Calculated properties

- Hf8Si [I4/mmm], (100) surface, 18.6 Å film: MS0 (remark: doubtful: it includes the strain energy of another functional's geometry) surface energy 1.98 J/m2
- rhombohedral CrZrCN(11-20) surface [R3m, #160], 6.3 Å thick layer: DFT-r2SCAN (remark: not the ground state; doubtful: it includes the strain energy of another functional's geometry) surface energy 3.15 J/m2
- hexagonal MgZr<sub>6</sub>Bi<sub>2</sub>(10-10) surface [P-62m, #189], 6.7 Å thick layer: DFT (LDA) (remark: doubtful: it includes the strain energy of another functional's geometry) surface energy 1.61 J/m2
- Ag5Cu4 [I4/mmm], (101) surface, 11.3 Å film: MACE-MPA-0 (machine-learned potential) surface energy 1.00 J/m2
- hexagonal Mn<sub>3</sub>Ge(10-11) surface [P6<sub>3</sub>/mmc, #194], 15.0 Å thick layer: DFT-HSE06 (remark: doubtful: it includes the strain energy of another functional's geometry) surface energy 1.13 J/m2
- tetragonal ScMnRuSi<sub>2</sub>(100) surface [I-4m2, #119], 3.9 Å thick layer: HSEsol (remark: doubtful: it includes the strain energy of another functional's geometry) surface energy 1.95 J/m2
- Ta2Cr [I4/mmm], (001) surface, 19.3 Å film: DFT (LDA) (remark: doubtful: it includes the strain energy of another functional's geometry) surface energy 2.90 J/m2
- cubic MnRhTe(110) surface [F-43m, #216], 10.7 Å thick layer: DFT-r2SCAN (remark: doubtful: it includes the strain energy of another functional's geometry) surface energy 0.93 J/m2
- monoclinic VMo<sub>4</sub>(100) surface [C2/m, #12], 18.9 Å thick layer: DFT-r2SCAN surface energy 3.11 J/m2
- TiPdCuIn [F-43m], (110) surface, 6.7 Å film: MACE-MPA-0 (machine-learned potential) surface energy 1.22 J/m2
- tetragonal Mo<sub>4</sub>Cr<sub>5</sub>(110) surface [I4/mmm, #139], 12.6 Å thick layer: SevenNet-0 (machine-learned potential) surface energy 2.65 J/m2
- Y6PSe3S2 [C2/m], (010) surface, 17.7 Å film: BEEF-vdW (remark: doubtful: it includes the strain energy of another functional's geometry) surface energy 0.97 J/m2